| Compound | Symmetry | Case | Theory | Remark | Result |
|---|---|---|---|---|---|
| Ge2 Sr1 Zn2 | I4/mmm | +2% [100] uniaxial strain | SevenNet-l3i5 (machine-learned potential) | - | strain energy Es 1.193 meV/atom; axial stress under uniaxial loading (tensile positive) 0.899 GPa |
| zinc-blende GaAs | F4̄3m | ε_biax = -1.5% in the (001) plane | Tersoff (force field) | - | strain energy Es 4.427 meV/atom; half-trace of the in-plane stress tensor (compression negative) -2.139 GPa |
| Y3Sc2InN6 | P2/m | -1.5% uniaxial strain along [100] | PET-OMat-S+D3(BJ) (machine-learned potential) | - | strain energy Es 2.633 meV/atom; axial stress under uniaxial loading (tensile positive) -4.264 GPa |
| ZrMoS4 | P-6m2 | +1% biaxial strain in the (0001) plane | GFN1-xTB (tight binding) | doubtful: it relaxed to a cell whose proportions differ from the given one's by over 8% | strain energy Es 2.117 meV/atom; half-trace of the in-plane stress tensor (compression negative) 1.680 GPa |
| TiSiO4 | C2 | +2% biaxial strain in the (001) plane, other dimensions held | CHGNet 0.3.0 (machine-learned potential) | - | strain energy Es 11.04 meV/atom; half-trace of the in-plane stress tensor (compression negative) 4.223 GPa |
| geikielite (MgTiO3) | R-3 | -3% uniaxial strain along [11-20], other dimensions held | rigid-ion Morse (force field) | - | strain energy Es 10.10 meV/atom; axial stress under uniaxial loading (tensile positive) -10.44 GPa |
| Mg3SeTe2 | Imm2 | +2.25% biaxial strain in the (010) plane, other dimensions held | LDA | - | strain energy Es 7.967 meV/atom; half-trace of the in-plane stress tensor (compression negative) 1.988 GPa |
| HfWCoSi2 | I-4m2 | +1.5% biaxial strain in the (001) plane | PET-OMat-S (machine-learned potential) | - | strain energy Es 3.783 meV/atom; half-trace of the in-plane stress tensor (compression negative) 2.510 GPa |
| NiAs-type CrTe | P63/mmc | +2% biaxial strain in the (0001) plane | PET-OMat-S (machine-learned potential) | not the ground state | strain energy Es 5.246 meV/atom; half-trace of the in-plane stress tensor (compression negative) 1.652 GPa |
| N2 Si1 Zn1 | P3m1 | -1% [0001] uniaxial strain | PET-MAD-S 1.6 (machine-learned potential) | - | strain energy Es 1.168 meV/atom; axial stress under uniaxial loading (tensile positive) -3.690 GPa |
| Al2 As5 In5 P2 | R3m | -1% [0001] uniaxial strain | MACE-MPA-0 (machine-learned potential) | - | strain energy Es 0.792 meV/atom; axial stress under uniaxial loading (tensile positive) -0.944 GPa |
| high quartz (SiO₂) | - | -2.25% [0001] uniaxial strain | non-SCC DFTB (tight binding) | - | strain energy Es 1.965 meV/atom; axial stress under uniaxial loading (tensile positive) -2.074 GPa |
| kyawthuite (BiSbO₄) | - | ε_biax = +1% in the (001) plane | PET-OMat-S (machine-learned potential) | - | strain energy Es 1.809 meV/atom; half-trace of the in-plane stress tensor (compression negative) 2.000 GPa |
| SnSi4Ge5 | Cm | +1.5% uniaxial strain along [001] | LDA | - | strain energy Es 2.398 meV/atom; axial stress under uniaxial loading (tensile positive) 2.351 GPa |
| Pb5S4Se | C2/m | +1.5% biaxial strain in the (001) plane | GGA-PBE | - | strain energy Es 3.557 meV/atom; half-trace of the in-plane stress tensor (compression negative) 1.430 GPa |
| TiTaVSi6 | P2 | -3% biaxial strain in the (001) plane, other dimensions held | MACE-MPA-0 (machine-learned potential) | - | strain energy Es 45.62 meV/atom; half-trace of the in-plane stress tensor (compression negative) -19.00 GPa |
| TiSn2S3Se3 | - | sheet, +1% uniaxial strain along a shortest lattice vector | WC | - | strain energy Es 0.511 meV/atom; uniaxial stress (tension positive) 0.530 N/m |
| Al4 Mg1 O8 Zn1 | F4̄3m | ε_biax = -2% in the (111) plane | GGA-PBE | - | strain energy Es 10.92 meV/atom; half-trace of the in-plane stress tensor (compression negative) -8.889 GPa |
| Al1 O3 Y1 | R3̄c | ε_biax = +1% in the (0001) plane | GGA-PBE | - | strain energy Es 3.007 meV/atom; half-trace of the in-plane stress tensor (compression negative) 4.598 GPa |
| O6 Sn5 | P2₁/c | -1% [001] uniaxial strain | MACE-MPA-0+D3(BJ) (machine-learned potential) | - | strain energy Es 0.335 meV/atom; axial stress under uniaxial loading (tensile positive) -0.604 GPa |
| ordered Ge₁.₅Si₁.₅N₄ | P6̄ | ε_biax = +1.2% in the (0001) plane | GGA-PBEsol | - | strain energy Es 4.719 meV/atom; half-trace of the in-plane stress tensor (compression negative) 5.469 GPa |
| ordered AlP₀.₂₅As₀.₇₅ | Pmm2 | ε_biax = +1% in the (001) plane | GGA-PBEsol | - | strain energy Es 1.479 meV/atom; half-trace of the in-plane stress tensor (compression negative) 1.081 GPa |
| Ge1 Mg1 N2 | P3m1 | ε_biax = +0.8% in the (0001) plane | PET-MAD-S 1.6 (machine-learned potential) | - | strain energy Es 1.559 meV/atom; half-trace of the in-plane stress tensor (compression negative) 2.571 GPa |
| Mo1 S1 Te1 | R3m | ε_biax = +3.6% in the (0001) plane | rev-vdW-DF2 | - | strain energy Es 32.28 meV/atom; half-trace of the in-plane stress tensor (compression negative) 6.291 GPa |
| C1 Ge1 Si3 | Cm | ε_biax = +1% in the (001) plane | PET-OMat-S (machine-learned potential) | - | strain energy Es 2.081 meV/atom; half-trace of the in-plane stress tensor (compression negative) 1.995 GPa |
| ZnTe | F-43m | +1% biaxial strain in the (110) plane | bond-order (force field) | - | strain energy Es 1.558 meV/atom; half-trace of the in-plane stress tensor (compression negative) 0.900 GPa |
| ZnSnCSe | I212121 | -1.5% uniaxial strain along [010] | PBE+D3 | - | strain energy Es 0.900 meV/atom; axial stress under uniaxial loading (tensile positive) -0.987 GPa |
| Nb2 Pt1 S10 Sn2 | Cm | [001], [010] shear strain component = +1.5% | PBE+D3(BJ) | doubtful: the cells may differ in a second way, such as a distortion that only some of them made, so their differences needn't come from the stated change | strain energy Es -0.446 meV/atom; shear stress τ 0.342 GPa |
| Bi2TeSe | P3m1 | +2% biaxial strain in the (0001) plane | PET-OMat-S+D3(BJ) (machine-learned potential) | - | strain energy Es 4.173 meV/atom; half-trace of the in-plane stress tensor (compression negative) 1.033 GPa |
| Ba2 O6 Sn1 Ti1 | Amm2 | +1.6% [100] uniaxial strain | GGA-PBEsol | - | strain energy Es 2.276 meV/atom; axial stress under uniaxial loading (tensile positive) 3.516 GPa |
| Ge4 Hf2 Nb1 Ta1 | Pmmm | ε_biax = -1.2% in the (001) plane | PET-MAD-S 1.6 (machine-learned potential) | - | strain energy Es 3.788 meV/atom; half-trace of the in-plane stress tensor (compression negative) -2.779 GPa |
| In2 O3 | P3₁21 | +1% biaxial (112̄0) strain at constant perpendicular cell length | MACE-MPA-0 (machine-learned potential) | - | strain energy Es 2.487 meV/atom; half-trace of the in-plane stress tensor (compression negative) 3.047 GPa |